Ag7Ni3 (C2/m); DFT (r2SCAN); density of electronic states g(E) within roughly 0.2 eV on either side of the Fermi level: 0.509 states/eV per atom; spin polarisation in the vicinity of the Fermi level: -41.95 %; maximum spin magnetic moment on a single atom: 0.672 Bohr magnetons
FePtCu2 (I-4m2, tetragonal); DFT-LDA; density of electronic states g(E) within roughly 0.2 eV on either side of the Fermi level: 0.756 states/eV per atom; avg. Fermi velocity vF: 2.980 10⁵ m/s; spin polarisation in the vicinity of the Fermi level: -58.63 %; modulus of rigidity (Hill average): 70.76 GPa; E_Hill: 191.7 GPa; single-crystal elastic constant C11: 268.9 GPa
Sc3O (R-3c, rhombohedral); r²SCAN+rVV10; density of electronic states g(E) within roughly 0.2 eV on either side of the Fermi level: 1.049 states/eV per atom
UNi4Al (F-43m), +3% biaxial strain in the (001) plane, other dimensions held; LDA+SOC; density of electronic states g(E) within roughly 0.2 eV on either side of the Fermi level: 1.398 states/eV per atom; E_strain: 29.15 meV per atom; average in-plane stress (tensile positive): 11.24 GPa
MnB (Cmcm); hybrid DFT (HSE06); density of electronic states g(E) within roughly 0.2 eV on either side of the Fermi level: 0.265 states/eV per atom; spin polarisation in the vicinity of the Fermi level: 1.13 %; maximum spin magnetic moment on a single atom: 2.627 Bohr magnetons
Mn5Ga (Cmmm, orthorhombic), +0.5% biaxial strain in the (001) plane; DFT (r2SCAN) (remark: doubtful); density of electronic states g(E) within roughly 0.2 eV on either side of the Fermi level: 0.844 states/eV per atom; spin polarisation in the vicinity of the Fermi level: 23.25 %; maximum spin magnetic moment on a single atom: 3.127 Bohr magnetons
SrCaNi2O4 (I4/mmm, tetragonal); DFT (r2SCAN); density of electronic states g(E) within roughly 0.2 eV on either side of the Fermi level: 0.482 states/eV per atom; spin polarisation in the vicinity of the Fermi level: -56.64 %; maximum spin magnetic moment on a single atom: 0.754 Bohr magnetons
ZrVMoGa4 (I-4m2); hybrid DFT (HSE06); density of electronic states g(E) within roughly 0.2 eV on either side of the Fermi level: 0.406 states/eV per atom
Ni2Pd2SbAs (P4mm, tetragonal); hybrid DFT (HSE06); density of electronic states g(E) within roughly 0.2 eV on either side of the Fermi level: 0.539 states/eV per atom
hexagonal WC; MS-PBEl; density of electronic states g(E) within roughly 0.2 eV on either side of the Fermi level: 0.141 states/eV per atom
B2 ScAg (Pm-3m, cubic); SCAN; density of electronic states g(E) within roughly 0.2 eV on either side of the Fermi level: 0.653 states/eV per atom; avg. Fermi velocity vF: 5.778 10⁵ m/s
ZrTeS2 (Pm, monoclinic); DFT-LDA; density of electronic states g(E) within roughly 0.2 eV on either side of the Fermi level: 0.098 states/eV per atom
NiAs-type MoN (P63/mmc), at 1.5 GPa; WC; density of electronic states g(E) within roughly 0.2 eV on either side of the Fermi level: 0.478 states/eV per atom; avg. Fermi velocity vF: 6.831 10⁵ m/s
HfTaSTe3 (P3m1); HSEsol; density of electronic states g(E) within roughly 0.2 eV on either side of the Fermi level: 0.489 states/eV per atom
MgTaCo2 (Fm-3m, cubic), on the lattice of MgZrCo2; DFT-LDA; density of electronic states g(E) within roughly 0.2 eV on either side of the Fermi level: 0.800 states/eV per atom; avg. Fermi velocity vF: 2.854 10⁵ m/s; spin polarisation in the vicinity of the Fermi level: 21.13 %; maximum spin magnetic moment on a single atom: 0.382 Bohr magnetons
Li5Ge (R32, rhombohedral); DFT (r2SCAN); density of electronic states g(E) within roughly 0.2 eV on either side of the Fermi level: 0.314 states/eV per atom
L12 NbRu3 (Pm-3m), +2.4% uniaxial strain along [110], other dimensions held; WC; density of electronic states g(E) within roughly 0.2 eV on either side of the Fermi level: 1.187 states/eV per atom; avg. Fermi velocity vF: 4.519 10⁵ m/s
NbWCu2Rh2 (Imm2, orthorhombic); DFT (PBEsol); density of electronic states g(E) within roughly 0.2 eV on either side of the Fermi level: 0.997 states/eV per atom
Al2TaC2 (Immm, orthorhombic), at 4.5 GPa; r²SCAN+SOC; density of electronic states g(E) within roughly 0.2 eV on either side of the Fermi level: 0.335 states/eV per atom
TaAu2Cu (P4/mmm, tetragonal); PBEsol+SOC; density of electronic states g(E) within roughly 0.2 eV on either side of the Fermi level: 0.517 states/eV per atom; avg. Fermi velocity vF: 6.144 10⁵ m/s
VNi (P4/mmm, tetragonal), -1% uniaxial strain along [001]; DFT-LDA; density of electronic states g(E) within roughly 0.2 eV on either side of the Fermi level: 0.966 states/eV per atom; avg. Fermi velocity vF: 3.627 10⁵ m/s
CuHfO3 (R-3, rhombohedral); DFT (PBEsol); density of electronic states g(E) within roughly 0.2 eV on either side of the Fermi level: 0.595 states/eV per atom; spin polarisation in the vicinity of the Fermi level: -99.58 %; maximum spin magnetic moment on a single atom: 0.615 Bohr magnetons
Zr2NbSi2 (P4/mbm, tetragonal), -1.2% uniaxial strain along [110]; SG4; density of electronic states g(E) within roughly 0.2 eV on either side of the Fermi level: 0.407 states/eV per atom; E_strain: 2.282 meV per atom; σ_uniaxial (tensile > 0): -3.317 GPa
TiNbZn4 (F-43m, cubic), -1.5% biaxial strain in the (001) plane; DFT-LDA; density of electronic states g(E) within roughly 0.2 eV on either side of the Fermi level: 1.115 states/eV per atom